Calculated properties

r2SCAN molecular dynamics predicts that the recoil ejection of As from the surface of pristine In<sub>0.5</sub>Ga<sub>0.5</sub>As(110) (As launched straight out along the surface normal, E<sub>recoil</sub> = 7.593 eV, 2×As-Ga + 1×As-In bonds, 0.18 Å under the highest atom, A = 1.46 nm², T = 0 K, one run) has an outward normal displacement of As at t = 138.56 fs of 3.54 Å and an outward normal displacement of As at t = 174.14 fs of 4.01 Å.

DFT-r2SCAN gives the point defect Ir<sub>i</sub> in trigonal W<sub>2</sub>C (ditungsten carbide) (space group P-31m) (remark: not checked against measurements) an Ir defect formation energy (reference: elemental bulk Ir) of 4.84 eV.

HSE06 on r2SCAN geometries gives an O atom (bonded to 3 Ga; 2.46 Å from the defect) at an O vacancy (charge 0; the missing O was bonded to 2 Ga and 1 Zn; nearest metals Zn at 1.5 Å, Ga at 1.6 Å, Ga at 1.8 Å, Ga at 3.1 Å and Ga at 3.3 Å) in gallium zinc oxide (amorphous, 2 Ga per 1 Zn) (remark: such values missed their lab check; a learned potential made the glass) a ¹⁷O quadrupole coupling constant (C_Q) of -2.93 MHz.

HSE06-D3(BJ)//r2SCAN+rVV10 with a CCSD(T) cluster correction gives the etch step (*N)2(*NH)SiH + HCl(g) → (*N)2(*NH)SiCl + H2(g) (HCl replacing H) on (0001) β-Si<sub>3</sub>N<sub>4</sub> bearing 6.0 Si-H bonds and 6.0 NH groups per nm² (simulation cell of 1.50 nm²) (remark: r2SCAN+rVV10 missed its lab check on barriers) an E<sub>act</sub> (adsorbed reactants → TS) of 1.66 eV, a transition state energy E<sub>TS</sub> referenced to the free reactants of 1.41 eV and a backward activation energy E<sub>a</sub>,b (adsorbed products as reference) of 2.43 eV.

LAK on r2SCAN geometries predicts that a Zn atom (bonded to 4 O at 1.86 to 2.05 Å) in a-InGaZnO (In:Ga:Zn = 2:1:3) (defect-free, melt-quenched sample 4) (remark: such values missed their lab check; a learned potential made the glass) has a QCC C_Q for Zn-67 of 26.8 MHz.

RPBE//rev-vdW-DF2 gives Ni(CH<sub>3</sub>N(CH<sub>2</sub>)CH<sub>2</sub>CH(CH<sub>3</sub>)O)* → Ni* + CH<sub>3</sub>N(CH<sub>2</sub>)CH<sub>2</sub>CH(CH<sub>3</sub>)O* on Ni(111) (remark: this method puts whole depositions too far uphill) a reaction energy for separately adsorbed reactants and products of 0.61 eV.

r2SCAN with half a core hole gives an O atom (neighbours Ga at 1.85 Å (which has 4 O), Ga at 2.00 Å (5 O), In at 2.10 Å (6 O)) in a-InGaZnO (In:Ga:Zn = 2:3:1) (pristine, quenched model 8, 1 eV broadening, energies calibrated against the measured ZnO peak) (remark: such values missed their lab check; a learned potential made the glass) a rising-edge energy at 0.25 Mb in the O K-edge absorption spectrum of 531.98 eV, an intensity-weighted mean energy of the O K-edge absorption (528–548 eV) of 539.09 eV, a X-ray absorption peak energy E<sub>p</sub> (O K edge, 1st of 2 peaks) of 534.6 eV and a photon energy of O K-edge absorption peak 2 of 2 of 541.5 eV.

DFT-r2SCAN predicts that one excess Nb atom in hydrogenated a-SiN at 20 at.% H (ground-state site in each structural model, averaged over models) (remark: not checked against measurements; the glass is a bond-switching model) has a (2+/+) thermodynamic transition level above the valence band edge of 0.86 eV and a (+/0) thermodynamic transition level above the valence band edge of 1.97 eV.

DFT-HSE06 predicts that the point defect Cr<sub>C</sub> in zinc blende silicon carbide (+2 charge state with 2 unpaired electrons, Cr displaced to an interstitial-like position next to a vacancy) (remark: from a small supercell, whose images affect the defect strongly; the force constants are rough) has a Cr–C stretching force constant for the nearest C among the neighbors of Cr and of its initial site of 8.1 eV/Å², a Cr–C bond-stretching force constant k (2nd–3rd closest C among the neighbours of Cr and of its original site) of 7.5 eV/Å², a Cr–Si stretching force constant for the 3 nearest Si atoms among the neighbors of Cr and of its initial site of 13.4 eV/Å², a Cr–Si bond-stretching force constant (4th to 5th closest Si atoms among the neighbours of Cr and of its original site) of 5.5 eV/Å² and a k<sub>stretch</sub>(Cr–Si) for the 6th closest Si to Cr among those adjacent to it or to its initial site of -1.4 eV/Å².

r2SCAN+rVV10 gives the band of the antisymmetric C-H stretch of CH3 bonded to Si (2 modes per cell) at the reacting site after the step SiH3CH3(g) → SiH2CH3* + H* (at two bonded surface atoms (bare Ge and bare Ge)) on otherwise hydrogen-covered silicon (110) face (in-plane cell area of 1.3 nm²) (remark: the product may have lower forms) a lowest harmonic frequency in the band of 3101 1/cm and a maximum harmonic wavenumber among the band's modes of 3106 1/cm.

DFT-r2SCAN predicts that the v<sub>O</sub>–v<sub>In</sub> center in bixbyite indium oxide (6-coordinate In site, mean In–O bond length 2.19 Å, spin-only moments 1 μB (charge +2) and 0 μB (charge +1)) (remark: one charge is never the lowest (negative U); this method missed its lab check) has a (2+/+) thermodynamic transition level above the valence band edge of 0.80 eV and a (2+/+) thermodynamic transition level below the conduction band edge of 0.87 eV.

PBE0-D3(BJ)/SMD//B3LYP-D4 gives W–O bond cleavage in WO<sub>2</sub>(OH)-OWO<sub>2</sub>OH (a cluster model of WO<sub>3</sub>) by HF<sub>2</sub>⁻ in aqueous solution (1 M etchant, 4 more waters treated explicitly, bond from the metal to the incoming group forms first) (remark: this method missed its lab check; the metal has fewer neighbors than in many solids, so may react far more easily than its film; the metal may hold too few waters; ωB97M-V's barriers on metals are below measured ones; forms with a further bridge, which can be much lower, were left out) a free energy of activation ΔG<sub>act</sub> (25 °C, max. rise from reactants or any prior minimum) of 43.7 kJ mol⁻¹ and a log10 of the per-bond transition state theory rate in s⁻¹ at 25 °C in 1 M etchant of 5.1.

r2SCAN+rVV10 gives the band of the Hf-O stretch of OH bonded to Ge and Hf (mixed with the antisymmetric Hf-Cl stretch of Cl bonded to Hf; one mode per cell) at the reacting site after the step O-H* + HfCl4 → O-HfCl3* + HCl on OH/H-terminated Ge(100)-(2×1) (one of each per dimer, all OH on the same side of the dimer row) (in-plane cell area of 1.3 nm²) (remark: the product may have lower forms) a mean internuclear distance r of the bonds taking part in the stretch of 2.210 Å, an interatomic force constant along the bond axis, from the Cartesian Hessian of 4.4 eV/Å² and a fraction of the band's vibrational character from the assigned motion of 57 %.

transition-state theory on r2SCAN+rVV10 with PBEsol's prefactor predicts that a single adatom of Hf at a step of type A (square microfacet) on Ti(0001) (remark: this method missed its lab check on barriers) has an interlayer mass-transport rate per path, hopping mechanism, downward, at 25 °C of 3.9e-13 s⁻¹, an interlayer mass-transport rate per path, hopping mechanism, downward, at 100 °C of 3.2e-08 s⁻¹, an interlayer mass-transport rate per path, hopping mechanism, downward, at 250 °C of 0.013 s⁻¹ and an interlayer mass-transport rate per path, hopping mechanism, downward, at 400 °C of 16 s⁻¹.

harmonic transition-state theory on rev-vdW-DF2 gives the reaction HF* → F* + H* on Al-terminated RuAl(100) precovered with 14.9 F per nm² (in-plane cell area 1.07 nm²) (remark: this method missed its lab check on clean surfaces' barriers; the surface itself rearranges; the layer rearranges into a higher form than its reference, and a lower one may exist) a log10(k<sub>1</sub>/s⁻¹), forward step, T = 200 °C of 4.8, a log10(k<sub>1</sub>/s⁻¹), forward step, T = 300 °C of 5.9, a log10(k<sub>1</sub>/s⁻¹), forward step, T = 400 °C of 6.7, a common logarithm of the rate constant of the back reaction in s⁻¹ per site, at 300 °C and unit coverages of -1.6 and a log10(reaction probability per collision from the gas) at 300 °C, site blocking by the layer ignored of -6.0.

LDA on r2SCAN+rVV10 geometries gives ferroelectric t-PbTiO<sub>3</sub>(001) (P4mm) between (001)-oriented platinum plates with no voltage across them (17 cation layers with TiO<sub>2</sub> termination, fcc Pt coherently strained to the film in-plane, ideal abrupt interfaces, single domain, full Al substitution of the outermost cation plane at the top interface, polarization directed away from the bottom interface) (remark: the same calculation in HSE06 missed its lab check; carriers spilled into the film in r2SCAN+rVV10, so barriers and fields reflect a pinned band edge, not the interface) an electron Schottky barrier height with polarization pointing away from the interface of 0.56 eV, an electron barrier Φ<sub>e</sub> at the interface with positive bound polarization charge of -0.17 eV, a depth of the valence-band maximum below the electrode Fermi level (P away from the interface) of 1.05 eV and a p-type SBH (polarization into the interface) of 1.77 eV.

HISS predicts that a V_As–F pair near the Al<sub>2</sub>O<sub>3</sub>/In<sub>0.5</sub>Ga<sub>0.5</sub>As(001) heterointerface, cation-terminated substrate (interface 1 (cation-terminated upper (001) face of In<sub>0.5</sub>Ga<sub>0.5</sub>As under Al<sub>2</sub>O<sub>3</sub>), 2.0 Å into In<sub>0.5</sub>Ga<sub>0.5</sub>As) (remark: one site in one model; includes a wider rearrangement of the stack; not checked against measurements) has a passivation energy referenced to molecular F<sub>2</sub> (negative = exothermic, E<sub>F</sub> at mid-gap of In<sub>0.5</sub>Ga<sub>0.5</sub>As) of -3.67 eV and a HF-based passivation reaction energy with 1/2 H<sub>2</sub> by-product (negative if exothermic), Fermi energy at mid-gap of In<sub>0.5</sub>Ga<sub>0.5</sub>As of -0.63 eV.

RPBE on rescaled r2SCAN geometries gives a free-standing 0.71 nm thick (111) film of Ag (space group Fm-3m) (3 atomic layers, with 6.9 Cl atoms/nm² adsorbed in an ordered layer on the top face) a density of states at the Fermi energy per conductor atom of 0.501 states/(eV atom).

DFT-PBEsol gives tetragonal Pt<sub>2</sub>Si (diplatinum silicide) (space group I4/mmm) (under (011)[11-1] shear, all other stress components relaxed) a τ<sub>true</sub>(γ = 1.4%) of 0.96 GPa, a τ<sub>true</sub>(γ = 2.4%) of 1.71 GPa, a τ<sub>true</sub>(γ = 3%) of 2.10 GPa, a τ<sub>true</sub>(γ = 3.5%) of 2.48 GPa, a τ<sub>true</sub>(γ = 4.4%) of 3.05 GPa and a τ<sub>true</sub>(γ = 5.2%) of 3.35 GPa.

DFT-r2SCAN predicts that an In atom (bonded to 5 O; to 6 O without the defect; 2.54 Å from the defect) at interstitial H (charge -1; as a hydroxyl; nearest metals Ga at 2.3 Å, In at 2.5 Å, In at 2.5 Å, In at 2.8 Å and Ga at 3.1 Å) in amorphous In-Ga oxide (In:Ga = 1:2) (remark: such values missed their lab check, which had only other elements; a learned potential made the glass; metals trap two of the electrons, and in HSE06 such forms are almost never as stable as charge +1; includes a lasting rearrangement of the glass) has a C_Q(¹¹⁵In) of 220 MHz and an EFG tensor asymmetry of 0.24.

LAK on r2SCAN geometries gives an O atom (bonded to 4 Ga; 2.68 Å from the defect) at an O vacancy (charge 0; the missing O was bonded to 1 In and 2 Ga; nearest metals Ga at 1.4 Å, In at 2.0 Å, Ga at 2.7 Å, Ga at 2.9 Å and Ga at 3.3 Å) in indium gallium oxide (amorphous, 1 In per 5 Ga) (remark: such values missed their lab check; a learned potential made the glass; the sign means little, as η is near 1) a ¹⁷O quadrupole coupling constant (C_Q) of -2.44 MHz.

ωB97M-V/SMD//B3LYP-D4 gives the first transition state in the aqueous cleavage of the B-N bond of B(NH2)2-NHB(NH2)2 (a cluster model of boron nitride) by OH⁻ (3 further explicit waters, etchant at 1 mol/L, associative path; at this point: B-O forms) a Wiberg bond index of the B–N bond to the leaving group of 0.96, an IAO-derived charge of the boron center of 0.73 e, an IAO atomic charge on the departing N atom of -0.84 e and a B-O WBO (bond being formed) of 0.26.

ωB97M-V//r2SCAN+rVV10 predicts that CO adsorbed on diamond(111), with one H on each top C atom (coverage 1.14 per nm², intact) (remark: not checked against measurements) has an adsorption energy (negative if bound) of -0.11 eV.

HISS gives a complex of chlorine with a Si dangling bond (back-bonded to 2 Si + 1 O) in the near-interface region of SiO<sub>2</sub> on Si(001) (1.3 Å from interface 1 on the Si side) (remark: one site in one model; shallow levels aren't counted; a lower structure may be missing) a Fermi-level-independent charge state within the band gap of Si of 0.00 e.

LAK on r2SCAN geometries predicts that MgZnO2 (Pmc21) with Sn on 6.25% of the Mg sites (1.3×10²¹ cm⁻³) (ordered alloy, periodic array of neutral dopants, at the undoped r2SCAN lattice, no spin-orbit coupling) (remark: not checked against measurements; the conduction band edge is ill-defined) has an energy shift on doping of the lowest component of the split conduction band minimum of -1.487 eV, a spectral weight (split conduction band edge, lowest level) of 32 %, a dopant-induced shift of the second-lowest CBM sublevel of 0.548 eV and a spectral weight of the second-lowest level of the split conduction band edge of 65 %.

harmonic transition-state theory on rev-vdW-DF2 gives the reaction Rh(CH2CHCHCH2)(Cp)* → Rh(CH2CHCHCH2)* + (Cp)* on Rh(111) precovered with 7.6 CO per nm² (in-plane cell area 1.57 nm²) (remark: this method missed its lab check on clean surfaces' barriers; may be too fast, as any rise to the separated fragments isn't counted) a log10(reaction probability per collision from the gas) at 300 °C, site blocking by the layer ignored of 0.0.

DFT-r2SCAN gives an In atom (bonded to 6 O; 3.70 Å from the defect) at an O vacancy holding one H (charge +1; as H on metal; the missing O was bonded to 2 Ga and 1 Zn; nearest metals Ga at 1.8 Å, Zn at 1.9 Å, Ga at 2.8 Å, Ga at 3.2 Å and In at 3.5 Å) in a-InGaZnO (In:Ga:Zn = 10:1:1) (remark: such values missed their lab check, which had only other elements; a learned potential made the glass) a C_Q(¹¹⁵In) of 167 MHz and an EFG tensor asymmetry of 0.49.

PBEsol ΔSCF on r2SCAN+rVV10 geometries gives a surface Hf atom (bonded to 6 O, and to F of the adsorbate; 1.2 Å below the adsorbate-free surface's top heavy atom) beside intact adsorbed hexafluorobutadiene on pristine monoclinic HfO<sub>2</sub>(001) (surface coverage 0.95 nm⁻²) (remark: its lab check passed, but had no case like this; the surface is metastable, as it has a lower form; at best metastable, as a reacted form is lower; a bond of the surface opens; less sure for a transition metal in a compound) a Hf 4f7/2 core-level shift with respect to the substrate line of 0.26 eV.

LAK on r2SCAN geometries predicts that a Zn atom (bonded to 4 O; 2.75 Å from the defect) at interstitial H (charge +1; as a hydroxyl; nearest metals Zn at 2.4 Å, Zn at 2.4 Å, Zn at 2.6 Å, Ga at 2.7 Å and Zn at 2.7 Å) in gallium zinc oxide (amorphous, 1 Ga per 1 Zn) (remark: such values missed their lab check; a learned potential made the glass; includes a lasting rearrangement of the glass) has a QCC C_Q for Zn-67 of -15.3 MHz.

G0W0@ωB97X-D3(BJ)//ωB97X-D3(BJ) predicts that gaseous Ru(EtCp)Me(CO) (name: carbonyl(ethylcyclopentadienyl)(methyl)ruthenium) (remark: not checked against measurements) has a negative of the energy of occupied level 1 relative to vacuum, counted from the highest, degenerate levels grouped of 7.6 eV, a negative of the energy of occupied level 2 relative to vacuum, counted from the highest, degenerate levels grouped of 7.8 eV, a negative of the energy of occupied level 3 relative to vacuum, counted from the highest, degenerate levels grouped of 8.2 eV, a negative of the energy of occupied level 4 relative to vacuum, counted from the highest, degenerate levels grouped of 9.1 eV, a negative of the energy of occupied level 5 relative to vacuum, counted from the highest, degenerate levels grouped of 10.0 eV and a negative of the energy of occupied level 6 relative to vacuum, counted from the highest, degenerate levels grouped of 10.3 eV.

r2SCAN ΔSCF on r2SCAN+rVV10 geometries gives a Ga atom (bonded to 3 Cl, and to O of the surface) of intact adsorbed GaCl3 on (2×2)-O/Ru(0001) (0.25 ML, hcp hollow) (surface coverage 0.99 nm⁻²) (remark: its lab check passed, but had no case like this; its calibration, in a metal, may not carry over; at best metastable, as a reacted form is lower) a binding energy of the Ga 2p3/2 photoemission line (zero at the Fermi level, calibrated using one measured line) of 1117.92 eV.

r2SCAN + transition-state theory with r2SCAN vibrations predicts that the Si vacancy on the Si-terminated (101) surface of ThSi<sub>2</sub>-type LaSi<sub>2</sub> (unreconstructed surface) (remark: this method missed its lab check on pure metals' adatoms; its lowest form is 2 × Si vacancy plus Si adatom; a lower form of the defect may exist; may not be converged with the cell's size; uses lower magnetic states in which it wasn't relaxed; another, rearranged cut of this plane is lower; this ideal face wouldn't be stable in equilibrium) has a log10 of the surface-defect hopping diffusivity in cm²/s at 300 °C, parallel to [010] of -13.5.